monoclinic GdBiO₄ (space group #15) | r2SCAN | √⟨u_a²⟩ of Gd at 298 K: 0.067 Å | b-axis RMS displacement of Gd at 298 K: 0.066 Å | root-mean-square displacement of gadolinium along the c axis at 298 K: 0.070 Å | √⟨u_a²⟩ of Bi at 298 K: 0.062 Å | b-axis RMS displacement of Bi at 298 K: 0.068 Å | root-mean-square displacement of bismuth along the c axis at 298 K: 0.056 Å
orthorhombic SrEr₂O₄ (space group #62) | r2SCAN (remark: without LO-TO splitting) | highest phonon wavenumber at q = 0 (without LO–TO splitting): 624 cm⁻¹
rhombohedral InSnTe (space group #166), negative charge carriers (e⁻) | r2SCAN+SOC (remark: The undoped crystal's own electrons and holes change the coefficient by 10 μV/K or more up to 10¹⁸ per cm³ at 300 K, up to 10¹⁸ at 600 K and up to 10¹⁹ at 900 K, and the second set's often at heavier doping and lower temperature too. Those values hang on the gap, and on giving electrons and holes the same relaxation time. r2SCAN usually makes a gap too narrow. HSE06 gives these bands a gap of 0.20 eV) | Seebeck coefficient S at T = 900 K and doping concentration 1e+18 cm⁻³: -84 uV/K | Seebeck coefficient S at T = 900 K and doping concentration 1e+19 cm⁻³: -160 uV/K | Seebeck coefficient S at T = 900 K and doping concentration 1e+20 cm⁻³: -181 uV/K
GeSi2Se6 (space group C2/c) | r2SCAN+rVV10 and r2SCAN | electron–LO-phonon coupling constant α_e: 0.660 | electron polaron binding energy: 21 meV | electron-polaron mass m_pol: 0.59 m_e | mean LO phonon frequency ω_LO: 31 meV
tetragonal Zn₂SnGeP₄ (space group #82) | r2SCAN+SOC | intrinsic S at T = 900 K (DOS scattering model): -312 uV/K
hexagonal silver(I) fluoride (space group #194), hole carriers | r2SCAN+SOC (remark: The undoped crystal's own electrons and holes change the coefficient by 10 μV/K or more up to 10¹⁹ per cm³ at 300 K, up to 10²⁰ at 600 K and up to 10²¹ at 900 K, and the second set's often at heavier doping and lower temperature too. Those values, of which some even have their sign reversed, hang on the gap, and on giving electrons and holes the same relaxation time. r2SCAN usually makes a gap too narrow. HSE06 gives these bands a gap of 1.43 eV) | Seebeck coefficient S at T = 900 K and doping concentration 1e+18 cm⁻³: -87 uV/K | Seebeck coefficient S at T = 900 K and doping concentration 1e+19 cm⁻³: -83 uV/K | Seebeck coefficient S at T = 900 K and doping concentration 1e+20 cm⁻³: -34 uV/K | Seebeck coefficient S at T = 900 K and doping concentration 1e+21 cm⁻³: 229 uV/K
orthorhombic BaCaMgSbP (space group #36) | r2SCAN+rVV10 and r2SCAN | maximum thickness-shear electromechanical coupling coefficient k²: 11.0 % | thin-film piezo coefficient e31f (max.): 1.07 C m⁻² | maximum harvesting FOM (e_31,f)²/(ε_0ε_r): 7.7 GPa
orthorhombic hafnium diphosphide (space group #62) | HSE06+SOC | n_i(300 K): 3.9e+20 cm⁻³ | n_i(600 K): 4.2e+20 cm⁻³ | n_i(900 K): 4.7e+20 cm⁻³
trigonal Ca₂Al₂Se₅ (space group #164), T = 600 K | r2SCAN+rVV10 | median v_g of heat-carrying phonons along the direction of lowest κ: 1.4 km/s | median heat-carrier lifetime in the least thermally conductive direction: 32 ps
SrCa3Se4 (space group Cmmm), at 300 K | r2SCAN+rVV10 | 50% quantile of the κ_L-weighted phonon frequency distribution: 61 cm⁻¹ | 90% quantile of the κ_L-weighted phonon frequency distribution: 128 cm⁻¹
monoclinic BaSrCa₂Se₄ (space group #10), T = 300 K | r2SCAN+rVV10 | third- to second-order force ratio F_3/F_2 in percent at classical thermal displacements: 18 | 4ph percentage of the scattering rate of heat-carrying modes: 9 | percentage contribution of tunneling to thermal conductivity: 2
rhombohedral Sc₄RhIr₂ (space group #166) | r2SCAN | ω_p (E ∥ a): 3.6 eV | ħω_p,c: 4.0 eV
hexagonal WMo₂Te₆ (space group #187) | r2SCAN+rVV10 | formation enthalpy: -0.22 eV/atom
orthorhombic Ba₃Se₂S (space group #71), hole carriers | r2SCAN+SOC | highest power factor normalised by the relaxation time at 300 K: 20 ×10¹⁰ W/(m K² s) | highest power factor normalised by the relaxation time at 600 K: 44 ×10¹⁰ W/(m K² s) | highest power factor normalised by the relaxation time at 900 K: 62 ×10¹⁰ W/(m K² s)
monoclinic Cr₃Sn₂Se₈ (space group #12), T = 300 K | r2SCAN (remark: metallic, and in good metals electrons carry most of the heat; the lattice part leaves out scattering by electrons, so may be too high) | lattice thermal conductivity κ_L in the a direction: 2.3 W/(m·K) | b-axis lattice thermal conductivity: 2.8 W/(m·K) | lattice thermal conductivity along [001]: 1.6 W/(m·K)
rhombohedral Cu₃NbSe₃S (space group #160) | r2SCAN | phonon cut-off frequency ν_max: 423 cm⁻¹ | highest long-wavelength LO phonon frequency ω_LO: 423 cm⁻¹ | ⟨ω_ph⟩: 172 cm⁻¹ | Debye temperature from the mean phonon frequency: 331 K | largest phonon band gap: 89 cm⁻¹ | ZPE: 32.1 meV per atom
SrCrF4 (space group I4/mcm) | r2SCAN+U | energy above the convex hull: 0.0 meV per atom | crystal density: 4.07 g/cm3; vs experiment: SrCrF4 (I-4c2): density = 4.07 g/cm³ (X-ray density, X-ray diffraction)
monoclinic scandium carbodiimide (space group #12), negative charge carriers (e⁻) | r2SCAN+SOC | highest power factor normalised by the relaxation time at 300 K: 14 ×10¹⁰ W/(m K² s) | highest power factor normalised by the relaxation time at 600 K: 27 ×10¹⁰ W/(m K² s) | highest power factor normalised by the relaxation time at 900 K: 38 ×10¹⁰ W/(m K² s)
orthorhombic SrIrIn₂ (space group #63) | r2SCAN | phonon cut-off frequency ν_max: 171 cm⁻¹ | ⟨ω_ph⟩: 106 cm⁻¹ | Debye temperature from the mean phonon frequency: 204 K | largest phonon band gap: 0 cm⁻¹ | ZPE: 19.8 meV per atom | specific heat at constant volume at 298 K: 0.191 J/g·K
KAuO (space group I4/mmm) | r2SCAN (remark: without LO-TO splitting) | highest phonon wavenumber at q = 0 (without LO–TO splitting): 555 cm⁻¹
monoclinic Sr₂NiTeO₆ (space group #14), T = 300 K | r2SCAN+U | third- to second-order force ratio F_3/F_2 in percent at classical thermal displacements: 15 | 4ph percentage of the scattering rate of heat-carrying modes: 16 | percentage contribution of tunneling to thermal conductivity: 17
tetragonal Ba₂CrWO₆ (space group #139), T = 300 K | r2SCAN+U | median free path of the heat carriers: 17 nm | κ-weighted median phonon speed: 2.8 km/s | median lifetime of heat-carrying phonons: 6.8 ps
monoclinic Nd₂CoPtO₆ (space group #14), T = 600 K | r2SCAN+U | ω at 50% κ_ph accumulation (100 nm grains): 62 cm⁻¹ | ω at 90% κ_ph accumulation (100 nm grains): 213 cm⁻¹
tetragonal Zr₃Pd₄Bi₄ (space group #121) | r2SCAN | maximum Pockels coefficient r_max: 4.17 pm/V | maximum electro-optic figure of merit n³r: 392 pm/V | maximum electro-optic figure of merit n³r/ε (ε along the field): 16.5 pm/V